First-principles data

r2SCAN+rVV10 gives a hcp Er(10-11)/orthorhombic Ba2ZnAs2(010) stack (remark: this method failed a lab check: work of separation) a work of separation of 1.10 J/m².

r2SCAN+rVV10 gives a hexagonal Mg(0001)/hexagonal Zr5Si3(10-10) stack a work of separation of 2.32 J/m², a d_min (film–substrate) of 2.67 angstrom and a contact potential difference Φ(Mg) − Φ(Zr5Si3) of 0.314 eV.

r2SCAN+rVV10 predicts that a hexagonal CdSe(10-10)/tetragonal Ba2ZnN2(101) stack has a work of separation of 1.19 J/m², a d_min (film–substrate) of 2.23 angstrom and an interfacial dipole shift of 3.79 eV.

r2SCAN+rVV10 predicts that Pm-3m PrMg(110) on P-3m1 La2O2Se(0001), fit 4 (remark: this method failed a lab check: work of separation) has a work of separation of 0.969 J/m².

r2SCAN+rVV10 gives a cubic LaPd3(111)/fcc Cu(111) stack a work of separation of 2.80 J/m², a d_min (film–substrate) of 2.48 angstrom and a contact potential difference Φ(LaPd3) − Φ(Cu) of -1.31 eV.

r2SCAN+rVV10 predicts that a monoclinic ZnWO4(110)/trigonal Se(10-10) stack has a work of separation of 0.309 J/m², a d_min (film–substrate) of 2.57 angstrom and an interfacial dipole shift of 0.869 eV.

r2SCAN+rVV10 gives a cubic Xe(110)/cubic ScNiSb(110) stack a work of separation of 0.294 J/m², a d_min (film–substrate) of 3.15 angstrom and an interfacial dipole shift of -1.17 eV.

r2SCAN+rVV10 gives a hexagonal TaB2(10-11)/B2 TiTc(110) stack, lattice match 3 a work of separation of 4.36 J/m², a d_min (film–substrate) of 2.09 angstrom and a contact potential difference Φ(TaB2) − Φ(TiTc) of -0.107 eV.

r2SCAN+rVV10 predicts that Fm-3m BaO(100) on R-3m NaErS2(10-14) has a work of separation of 1.17 J/m², a d_min (film–substrate) of 2.19 angstrom and an interfacial dipole shift of -3.11 eV.

r2SCAN+rVV10 predicts that I-42d AgGaSe2(101) on Pm-3m BaSnO3(110) has a work of separation of 0.631 J/m², a d_min (film–substrate) of 1.88 angstrom and an interfacial dipole shift of 0.947 eV.

r2SCAN+rVV10 gives a ferroelectric orthorhombic HfO2(110)/cubic BaSnO3(110) stack a work of separation of 2.25 J/m², a d_min (film–substrate) of 1.98 angstrom and an interfacial dipole shift of -0.486 eV.

r2SCAN+rVV10 predicts that a hexagonal AuSn(10-10)/cubic SrPd2(100) stack has a work of separation of 2.35 J/m², a d_min (film–substrate) of 2.65 angstrom and a contact potential difference Φ(AuSn) − Φ(SrPd2) of 1.16 eV.

r2SCAN+rVV10 predicts that a monoclinic La2Si2O7(011)/orthorhombic CaTiO3(100) stack, lattice match 2 has a work of separation of 0.950 J/m², a d_min (film–substrate) of 2.00 angstrom and an interfacial dipole shift of -1.87 eV.

r2SCAN+rVV10 predicts that an orthorhombic CuTe(001)/cubic AlP(110) stack (remark: this method failed a lab check: work of separation) has a work of separation of 0.284 J/m².

r2SCAN+rVV10 gives a fcc Pt(111)/orthorhombic Ca2Ga2O5(010) stack (remark: this method failed a lab check: work of separation) a work of separation of 1.52 J/m².

r2SCAN+rVV10 predicts that a bcc Na(110)/hexagonal NbN(10-10) stack, lattice match 3 has a work of separation of 1.42 J/m², a d_min (film–substrate) of 2.36 angstrom and a contact potential difference Φ(Na) − Φ(NbN) of -2.72 eV.